Computed values

According to DD-PBE0, substitutional Cl on the O site in amorphous In-Zn-O (In:Zn = 2:1) (O site initially coordinated by four In (2.05, 2.10, 2.20, 2.34 Å), Fermi level at the CBM, chemical potentials from ½Cl₂ and ½O₂) (remark: a learned potential made the glass; not checked against measurements; one site in one model; includes a lasting rearrangement of the glass) has an energy of formation for charge state +1 of 1.17 eV and an energy of formation for charge state -1 of 3.81 eV.
At the DFT-HSE06 level, interstitial-type H defect near the boundary of non-crystalline HfO₂ on non-crystalline In₃GaZn₂O₈ (a-HfO₂, 1.7 Å from interface 1, 1 O (q = +1) or 1 In + 1 Zn (q = -1) neighbors, EF at a-In₃GaZn₂O₈ VBM, chemical potential from the H₂ molecule) (remark: one site in one model; not checked against measurements) shows a formation energy for a defect charge of +1 of -3.06 eV.
According to optB88-vdW//rev-vdW-DF2, atomic H adsorbed on Ru(0001) precovered with 5.9 I per nm² (1.02 nm² cell) (remark: the same calculation in rev-vdW-DF2 missed its lab check on clean surfaces) has a ΔE_form, H₂(g) reference of -0.31 eV and an adsorption energy penalty vs. the clean surface (positive = weaker binding) of 0.25 eV.
At the HISS level, an interstitial H atom close to the interface between SiO₂ and 4H-SiC(11̄00) (0.9 Å into the amorphous SiO2 from interface 1, bonded to 1 O at charge +1, bonded to 1 O at charge -1, Fermi level at the VBM of 4H-SiC, against H2 molecules) (remark: one site in one model; not checked against measurements) shows a formation energy for a defect charge of +1 of -1.61 eV.
According to DD-PBE0, (O₂)_i in amorphous In–Ga–Zn–O (In:Ga:Zn = 3:2:1) (site: beside a void, species at charge 0: triplet O₂, metal bonds: none for one O and In at 2.58 Å for the other, Fermi level: CBM, reference: O₂ gas) (remark: a learned potential made the glass; not checked against measurements, and a related check on crystals missed; without dispersion; one site in one model) has an energy of formation for charge state 0 of 1.17 eV, an energy of formation for charge state -1 of 0.15 eV and an energy of formation for charge state -2 of -0.51 eV.
According to RPBE//rev-vdW-DF2, Me-amd adsorbed on Si-terminated CoSi2(111) (Me-amd: N,N'-dimethylacetamidinate) (remark: the same calculation in rev-vdW-DF2 missed its lab check) has an E_form (ref. CH₄(g), NH₃(g), H₂(g)) of 5.01 eV.
At the DFT-r2SCAN level, interstitial Cl in amorphous In-Ga-Zn oxide (In:Ga:Zn = 1:2:1) (at a site where it rests at charge -1 as a chloride ion, with Cl bonded to In at 2.57 Å, In at 2.82 Å, Fermi level at the conduction band minimum, against ½Cl2) (remark: a learned potential made the glass; not checked against measurements; one site in one model) shows an energy of formation for charge state -1 of -1.32 eV.
According to r²SCAN+rVV10//rev-vdW-DF2, TiF₂ adsorbed on the silicon-terminated (021) face of the C49 polymorph of TiSi₂ (a axis shortest, b axis longest) (remark: the same calculation in rev-vdW-DF2 missed its lab check; the surface itself rearranges) has an E_form (ref. Ti(s), HF(g), H₂(g)) of -4.33 eV.
According to r²SCAN+rVV10//rev-vdW-DF2, CH₂CCHC* on Co/Si-terminated CoSi(100) (remark: the same calculation in rev-vdW-DF2 missed its lab check; the slab's lower magnetic state isn't used) has a formation energy relative to CH₄(g) and H₂(g) of 5.31 eV.
According to DFT-HSE06, one added water molecule (whole or as two hydroxyls) in amorphous In-Ga oxide (In:Ga = 1:2) (mean over sites beside voids, Fermi level at the conduction band minimum, against water vapour) (remark: a learned potential made the glass; not checked against measurements, and a related check on crystals missed; without dispersion) has a formation energy (charge 0, as two hydroxyls) of -0.77 eV and a formation energy (charge 0, as a whole molecule) of 0.04 eV.
According to RPBE//rev-vdW-DF2, CH₂CHCH on the (211) surface of iridium (remark: the same calculation in rev-vdW-DF2 missed its lab check) has a formation energy relative to CH₄(g) and H₂(g) of 2.57 eV.
At the DFT-r2SCAN level, substitutional F at the O site in amorphous InGaZnO₄ quenched at 270 K/ps (where the host O had bonds of 1.93 Å to Zn and 2.06 and 2.13 Å to In, Fermi level at the bottom of the conduction band, with respect to 1/2 F₂ and 1/2 O₂) (remark: a learned potential made the glass; not checked against measurements; one site in one model) shows an energy of formation for charge state +1 of -1.73 eV.
According to r²SCAN+rVV10//rev-vdW-DF2, CH₃CH₂CH* on mixed Ru/Si-terminated RuSi(110) (CsCl structure) (remark: the same calculation in rev-vdW-DF2 missed its lab check) has a formation energy relative to CH₄(g) and H₂(g) of 2.55 eV.
At the RPBE//rev-vdW-DF2 level, CH2NCH2 adsorbed on Cu(111) (remark: the same calculation in rev-vdW-DF2 missed its lab check) shows an E_form (ref. CH₄(g), NH₃(g), H₂(g)) of 4.29 eV.
According to r²SCAN+rVV10//rev-vdW-DF2, Rh(chd) adsorbed on Rh(211) (chd: 1,3-cyclohexadiene) (remark: the same calculation in rev-vdW-DF2 missed its lab check; the slab's lower magnetic state isn't used) has an E_form (ref. Rh(s), CH₄(g), H₂(g)) of 4.51 eV.
According to DFT-HSE06, F interstitial in amorphous In-Ga-Zn-O (In:Ga:Zn = 1:3:6) (fluoride site in the -1 state, F–cation distances 1.95 Å (Ga) and 2.02 Å (Zn), EF at the CB edge, ref. ½F₂) (remark: a learned potential made the glass; not checked against measurements; one site in one model) has an energy of formation for charge state -1 of -3.73 eV.
At the rev-vdW-DF2 level, Al(N(CH3)2)3Br adsorbed on Al-terminated γ-TiAl(110) (remark: this method missed its lab check) shows a formation energy w.r.t. Al(s) + HBr(g) + CH₄(g) + NH₃(g) + H₂(g) of 0.83 eV.
According to optB88-vdW//rev-vdW-DF2, CH₃NH* on Si-terminated NbSi₂(101̄2) (remark: the same calculation in rev-vdW-DF2 missed its lab check) has an E_form (ref. CH₄(g), NH₃(g), H₂(g)) of -0.46 eV.
At the DFT-HSE06 level, interstitial H in amorphous In-Ga-Zn oxide (In:Ga:Zn = 2:2:1) (mean over 5 sites with 1 In + 1 Zn around the site, Fermi level at the conduction band minimum, against ½H2) (remark: a learned potential made the glass; not checked against measurements) shows a ΔEf for q = -1, considering only hydridic H for q = -1 of 1.17 eV.
According to RPBE//rev-vdW-DF2, NH2NH adsorbed on Mo/N-terminated β-Mo2N(001) (remark: the same calculation in rev-vdW-DF2 missed its lab check) has a formation energy relative to NH₃(g) and H₂(g) of 0.99 eV.
At the DFT-r2SCAN level, O interstitial in amorphous In-Ga-Zn-O (In:Ga:Zn = 1:1:4) (at a site where it rests at charge 0 as a peroxide ion, with O bonded to Zn at 2.02 Å, Zn at 2.06 Å, In at 2.62 Å, and O bonded to Zn at 2.03 Å, Zn at 2.05 Å, Zn at 2.10 Å, Fermi level at the conduction band minimum, against ½O2) (remark: a learned potential made the glass; not checked against measurements, and a related check on crystals missed; a single hole may be bound too weakly; one site in one model) shows an energy of formation for charge state -1 of -0.04 eV.
At the DFT-r2SCAN level, substitutional N on the O site in amorphous In-Zn-O (In:Zn = 1:5) (O site, host d(O–Zn) = 1.96, 1.98, 2.00 Å and d(O–In) = 2.23 Å, EF = E_CBM, μ = ½E(N₂) and ½E(O₂)) (remark: a learned potential made the glass; not checked against measurements, and a related check on crystals missed; a single hole may be bound too weakly; one site in one model) shows an energy of formation for charge state 0 of 4.48 eV.
At the optB88-vdW//rev-vdW-DF2 level, HCO on the (111) surface of molybdenum (remark: the same calculation in rev-vdW-DF2 missed its lab check) shows an E_form (ref. CH₄(g), H₂O(g), H₂(g)) of 0.73 eV.
At the DFT-HSE06 level, interstitial-type H defect near the boundary of non-crystalline ZrO₂ on non-crystalline SiO₂ (z = 4.6 Å into a-ZrO₂ (z = 0 at interface 1), nearest bonded atoms 1 O at q = +1 and 3 Zr at q = -1, εF = ε_VBM of a-ZrO₂, μ set by molecular H₂) (remark: one site in one model; its depth differs with its charge; not checked against measurements) shows a formation energy for a defect charge of -1 of 4.27 eV.
According to DFT-HSE06, O_i defect in amorphous In-Ga oxide, cation ratio In:Ga = 1:5 (mean over sites, EF = E_CBM, vs. ½O₂) (remark: a learned potential made the glass; not checked against measurements, and a related check on crystals missed) has an energy of formation for charge state 0 of 1.06 eV and an energy of formation for charge state -2 of -1.65 eV.
According to HSE06 (relaxed in HSE06), O interstitial in amorphous In-Ga-Zn-O (In:Ga:Zn = 4:1:1) (site that forms a peroxide in charge state 0, with O–In bond lengths of 2.10 and 2.37 Å for one O and 2.23 and 2.28 Å for the other, EF at the CBM, referenced to ½O₂) (remark: a learned potential made the glass; not checked against measurements, and a related check on crystals missed; one site in one model) has an energy of formation for charge state 0 of 0.60 eV and an energy of formation for charge state -2 of -1.39 eV.
According to DD-PBE0, substitutional Cl at the O site in a-InGaZnO with In:Ga:Zn = 2:1:1 (on a threefold O site with Ga (1.83, 1.84 Å) and Zn (2.03 Å) neighbors in the defect-free host, Fermi energy at the conduction band edge, with respect to ½Cl₂ and ½O₂) (remark: a learned potential made the glass; not checked against measurements; one site in one model) has an energy of formation for charge state +1 of 2.51 eV and an energy of formation for charge state -1 of 3.46 eV.
At the DFT-HSE06 level, an H-occupied O vacancy in amorphous Ga-Zn oxide with Ga:Zn = 1:1 (mean of 9 sites with 2 Ga + 1 Zn neighbors, EF = E_CBM, relative to ½O₂ and ½H₂) (remark: a learned potential made the glass; not checked against measurements) shows an energy of formation for charge state +1 of 4.04 eV.
According to r²SCAN+rVV10//rev-vdW-DF2, CH₃CO on the (0001) surface of cobalt (remark: the same calculation in rev-vdW-DF2 missed its lab check) has an E_form (ref. CH₄(g), H₂O(g), H₂(g)) of 1.99 eV.
At the r²SCAN+rVV10//rev-vdW-DF2 level, COH adsorbed on the N termination of epsilon-TaN(101̄1) (remark: the same calculation in rev-vdW-DF2 missed its lab check) shows an E_form (ref. CH₄(g), H₂O(g), H₂(g)) of 1.03 eV.
According to optB88-vdW//rev-vdW-DF2, Ta(cyclo[CCHCHCHCH]) adsorbed on Si-terminated TaSi2(10-12) (remark: the same calculation in rev-vdW-DF2 missed its lab check) has an E_form (ref. Ta(s), CH₄(g), H₂(g)) of 4.24 eV.
At the rev-vdW-DF2 level, SiH₃SiH₂SiH₂ on Si-terminated tetragonal MoSi₂(112) with 16.9 preadsorbed Si atoms/nm² (A = 1.24 nm²) (remark: this method missed its lab check on clean surfaces; the surface itself rearranges; the layer rearranges into a lower form than its reference; the layer has a lower arrangement that the search missed) shows a formation energy relative to SiH₄(g) and H₂(g) of -1.07 eV and an adsorption energy penalty vs. the clean surface (positive = weaker binding) of -0.04 eV.